DFT results

PBEsol predicts that Li6Si (R-3m) has a formation enthalpy of -0.16 eV atom⁻¹.
PET-OMat-S (machine-learned potential) gives Sc4SnSe3 (Cmmm) a modulus of rigidity (Hill average) of 37.36 GPa, a polycrystalline Young's modulus (Hill) of 95.52 GPa, a Hill-averaged Poisson ratio of 0.278, a polycrystalline longitudinal elastic wave velocity vl of 4.893 km s⁻¹, a transverse acoustic velocity vT in polycrystalline form of 2.712 km s⁻¹ and a ΘD (elastic) of 321.6 K.
M06-2X predicts that SnWO5 (C2) (ε = +3% along [010], all other strain components zero) has a theoretical direct gap Eg,dir of 7.237 eV.
PBEsol gives Mg3SnSSe3 (Cm) a conduction-band effective mass of 0.32 m₀.
vdW-DF-C09 predicts that CI3F3Si (C2/m) has a theoretical direct gap Eg,dir of 2.993 eV.
r2SCAN predicts that Pb4Zn2Se5Te (P-3m1) has a theoretical E_gap of 0.00 eV.
r2SCAN gives VCo2Pb (Fm-3m) an electronic density of states near the Fermi level (within about 0.2 eV) of 0.618 states/eV per atom, an average electron speed at the Fermi level of 1.839 10⁵ m/s, a spin polarization around the Fermi energy of 97.44 %, a maximum atom-resolved spin moment of 1.177 μ_B, a Hill-averaged Poisson ratio of 0.376 and a polycrystalline longitudinal elastic wave velocity vl of 4.587 km s⁻¹.
GFN1-xTB (tight binding) predicts that Al4P3Bi (I-42m) has an atomic volume of 24.7 A^3/atom.
r2SCAN-L predicts that Ta4Mo3 (I4/mmm) has a formation enthalpy of -0.17 eV atom⁻¹.
r2SCAN gives FeNi9Cu2 (P4/mmm) (+2.4% uniaxial strain along [001], other dimensions held) an electronic density of states near the Fermi level (within about 0.4 eV) of 0.917 states/eV per atom, a spin polarization around the Fermi energy of -65.47 %, a maximum atom-resolved spin moment of 3.154 μ_B, a strain energy Es of 4.502 meV/atom and a uniaxial stress σ (positive in tension) of 5.883 GPa.
r2SCAN gives Ni7PtAl4 (Pm) a cell parameter a of 5.028 Å, a b of 3.771 Å, a lattice constant c of 7.406 Å, a volumetric mass density of 8.443 g/cc, a nearest-neighbor distance averaged over all atoms of 2.410 Å and an angle between the a and c axes of the conventional cell of 90.62 degrees.
rev-vdW-DF2 gives SeO4 (C2/c) (remark: not the ground state) a total magnetic moment per atom of 0.40 μB/atom.
PBEsol gives La3CuSnSe7 (P63) an atomic volume of 25.4 A^3/atom.
r2SCAN gives ZnMoF6 (I4/mmm) a cell parameter a of 5.614 Å, a lattice constant c of 7.938 Å, a volumetric mass density of 3.654 g/cc and a nearest-neighbor distance averaged over all atoms of 1.967 Å.
HSE12s predicts that C4OS5 (Pc) (external pressure of 2 GPa) has a theoretical E_gap of 2.11 eV.
PBEsol gives Mg3Cd2ZnTe6 (P3m1) a conduction-band effective mass of 0.12 m₀.